DFT results

rev-vdW-DF2 run on adsorbed H2O on Ru(0001) bearing 2.9 preadsorbed trimethylenemethane (tmm) units per nm², 1.02 nm² cell, tmm: trimethylenemethane (remark: this method missed its lab check on clean surfaces; it binds differently on the clean surface) finished: ΔΔE_ads vs. clean surface (positive = weaker binding) = 0.43 eV
r2SCAN+rVV10//rev-vdW-DF2 run on Rh(hfac)(CO)2 adsorbed on Rh(111) precovered with 11.4 Al per nm², 1.57 nm² cell, hfac: hexafluoroacetylacetonate (remark: the same calculation in rev-vdW-DF2 missed its lab check on clean surfaces; the surface itself rearranges; it may split as it lands; the layer has a lower arrangement that the search missed; the search may have missed a lower arrangement of the layer; the slab's lower magnetic state isn't used; it binds differently on the clean surface) finished: ΔΔE_ads vs. clean surface (positive = weaker binding) = -1.81 eV
optB88-vdW//rev-vdW-DF2 run on SiH3SiHSiH3 on nickel-terminated δ-Ni2Si(100) (axes b < a < c) with a pre-existing PF3 coverage of 2.9 per nm², 1.05 nm² of surface per periodic cell (remark: the same calculation in rev-vdW-DF2 missed its lab check on clean surfaces; the layer rearranges into a higher form than its reference, and a lower one may exist; an adsorbate has partly split; a bond is so stretched that an adsorbate may be little more than its pieces; an adsorbed state may be short-lived) finished: ΔΔE_ads vs. clean surface (positive = weaker binding) = 0.70 eV
optB88-vdW//rev-vdW-DF2 run on HI adsorbed on Al-terminated Al3Ta(110) precovered with 6.5 I per nm², 1.4 nm² cell (remark: the same calculation in rev-vdW-DF2 missed its lab check on clean surfaces; an adsorbed state may be short-lived; the layer has a lower arrangement that the search missed) finished: ΔΔE_ads vs. clean surface (positive = weaker binding) = 0.03 eV
RPBE//rev-vdW-DF2 run on atomic H adsorbed on Al/Ni-terminated NiAl(110) precovered with 1.2 iPr-amd per nm², 1.64 nm² cell, iPr-amd: N,N'-diisopropylacetamidinate (remark: the same calculation in rev-vdW-DF2 missed its lab check on clean surfaces; the clean surface's cell may differ in width) finished: ΔΔE_ads vs. clean surface (positive = weaker binding) = -0.01 eV
rev-vdW-DF2 run on TaBr5 adsorbed on a silicon-terminated TaSi2(10-12) slab precovered with 6.5 iodine atoms per nm², 1.53 nm² of surface per periodic cell (remark: this method missed its lab check on clean surfaces; the surface itself rearranges; an adsorbed state may be short-lived; the search may have missed a lower arrangement of the layer; the clean surface was searched harder than the layer; it binds differently on the clean surface) finished: ΔΔE_ads vs. clean surface (positive = weaker binding) = 1.55 eV
optB88-vdW//rev-vdW-DF2 run on CH3OH adsorbed on Mo(110) precovered with 2.3 (EtCp) per nm², 1.75 nm² cell (remark: the same calculation in rev-vdW-DF2 missed its lab check on clean surfaces; the clean surface's cell may differ in width; it binds differently on the clean surface) finished: ΔΔE_ads vs. clean surface (positive = weaker binding) = 0.31 eV
r2SCAN+rVV10//rev-vdW-DF2 run on HCHO(ads) on CH2CHCH2-precovered Ir(111) with a CH2CHCH2 areal density of 2.9 × 10^14 cm⁻², 1.03 nm² of surface per periodic cell (remark: the same calculation in rev-vdW-DF2 missed its lab check on clean surfaces; an adsorbed state may be short-lived) finished: ΔΔE_ads vs. clean surface (positive = weaker binding) = 0.03 eV
r2SCAN+rVV10//rev-vdW-DF2 run on NiCl2 adsorbed on Ni/Si-terminated NiSi(111) precovered with 6.9 Cl per nm², 1.16 nm² cell (remark: the same calculation in rev-vdW-DF2 missed its lab check on clean surfaces; the layer rearranges into a higher form than its reference, and a lower one may exist; it may split as it lands) finished: ΔΔE_ads vs. clean surface (positive = weaker binding) = 1.73 eV
RPBE//rev-vdW-DF2 run on SiH3CH3 adsorbed on a silicon-terminated Mo3Si(110) slab precovered with 5.9 iodine atoms per nm², 1.35 nm² of surface per periodic cell (remark: the same calculation in rev-vdW-DF2 missed its lab check on clean surfaces; it binds differently on the clean surface) finished: ΔΔE_ads vs. clean surface (positive = weaker binding) = 0.86 eV
RPBE//rev-vdW-DF2 run on SiH2Cl* on C6H6-precovered Si-terminated t-MoSi2(112) (1.8 C6H6 per nm²), 1.65 nm² of surface per periodic cell (remark: the same calculation in rev-vdW-DF2 missed its lab check on clean surfaces; an adsorbed state may be short-lived; the clean surface's cell may differ in width) finished: ΔΔE_ads vs. clean surface (positive = weaker binding) = 0.31 eV
optB88-vdW//rev-vdW-DF2 run on SiH4 on CH3-covered, Si-terminated NbSi2(10-12) (CH3 coverage 7.8 nm⁻²), 1.53 nm² of surface per periodic cell (remark: the same calculation in rev-vdW-DF2 missed its lab check on clean surfaces; the surface itself rearranges; the layer rearranges into a higher form than its reference, and a lower one may exist; an adsorbed state may be short-lived; may include a further rebuilding of the surface) finished: ΔΔE_ads vs. clean surface (positive = weaker binding) = 0.63 eV
RPBE//rev-vdW-DF2 run on AlI3 adsorbed on Al/Co-terminated CoAl(110) precovered with 6.6 CO per nm², 0.91 nm² cell (remark: the same calculation in rev-vdW-DF2 missed its lab check on clean surfaces; an adsorbate has partly split; it may split as it lands; a ligand has nearly left the adsorbed molecule; it binds differently on the clean surface) finished: ΔΔE_ads vs. clean surface (positive = weaker binding) = 2.30 eV
rev-vdW-DF2 run on RuF5* on CsCl-structured RuSi(110), Ru/Si-terminated, precovered with 10.3 H nm⁻², 0.97 nm² of surface per periodic cell (remark: this method missed its lab check on clean surfaces; the layer rearranges into a higher form than its reference, and a lower one may exist; it may split as it lands; an adsorbed state may be short-lived) finished: ΔΔE_ads vs. clean surface (positive = weaker binding) = -0.03 eV
optB88-vdW//rev-vdW-DF2 run on AlH(CH3) adsorbed on Al/Sc-terminated Al3Sc(111) precovered with 3.0 (Cp) per nm², 2.03 nm² cell (remark: the same calculation in rev-vdW-DF2 missed its lab check on clean surfaces; the surface itself rearranges; an adsorbed state may be short-lived; may include a further rebuilding of the surface; the clean surface's cell may differ in width) finished: ΔΔE_ads vs. clean surface (positive = weaker binding) = 0.08 eV
r2SCAN+rVV10//rev-vdW-DF2 run on IrF6 adsorbed on Si-terminated IrSi(011) (axes b < a < c) precovered with 7.6 Cl per nm², 1.57 nm² of surface per periodic cell (remark: the same calculation in rev-vdW-DF2 missed its lab check on clean surfaces; it may split as it lands) finished: ΔΔE_ads vs. clean surface (positive = weaker binding) = 2.13 eV
r2SCAN+rVV10//rev-vdW-DF2 run on AlH3(N(CH3)3) adsorbed on Al-terminated θ-CuAl2(001) precovered with 1.1 iPr-amd per nm², 1.83 nm² cell, iPr-amd: N,N'-diisopropylacetamidinate (remark: the same calculation in rev-vdW-DF2 missed its lab check on clean surfaces; the clean surface's cell may differ in width) finished: ΔΔE_ads vs. clean surface (positive = weaker binding) = 0.36 eV
r2SCAN+rVV10//rev-vdW-DF2 run on SiH3 adsorbed on Co/Si-terminated CoSi(100) precovered with 0.6 iPr-dad per nm², 1.56 nm² cell, iPr-dad: 1,4-diisopropyl-1,4-diazabutadiene (remark: the same calculation in rev-vdW-DF2 missed its lab check on clean surfaces; the energy of spin polarization is rev-vdW-DF2's; the slab's lower magnetic state isn't used; the clean surface's cell may differ in width) finished: ΔΔE_ads vs. clean surface (positive = weaker binding) = -0.18 eV
RPBE//rev-vdW-DF2 run on atomic Cl adsorbed on Si-terminated CoSi2(111) precovered with 4.0 (Cp) per nm², 1.49 nm² of surface per periodic cell (remark: the same calculation in rev-vdW-DF2 missed its lab check on clean surfaces; the surface itself rearranges; the layer rearranges into a lower form than its reference; the clean surface's cell may differ in width) finished: ΔΔE_ads vs. clean surface (positive = weaker binding) = 0.16 eV
RPBE//rev-vdW-DF2 run on SiH2I2 adsorbed on Si-terminated PtSi(011) (axes b < a < c) precovered with 5.1 F per nm², 1.58 nm² cell (remark: the same calculation in rev-vdW-DF2 missed its lab check on clean surfaces; it may split as it lands; it binds differently on the clean surface) finished: ΔΔE_ads vs. clean surface (positive = weaker binding) = 0.15 eV